{"compound": "TiSiC2", "space_group": "P3m1", "system": "at 3 GPa", "method": "GGA-PBE", "lowest optical phonon at the zone centre (negative if imaginary) [cm⁻¹]": 91.00, "mean electronic relative permittivity": 12.59, "long-wavelength refractive index (mean over directions)": 3.548}